formula	theory	remark	ΔG_ads (harmonic approximation, 200 °C, 10 Pa) [eV]	ΔG_ads (harmonic approximation, 300 °C, 10 Pa) [eV]	ΔG_ads (harmonic approximation, 400 °C, 10 Pa) [eV]
HCHO on the (111) surface of molybdenum	optB88-vdW//rev-vdW-DF2	the same calculation in rev-vdW-DF2 missed its lab check on binding energies	-0.92	-0.67	-0.41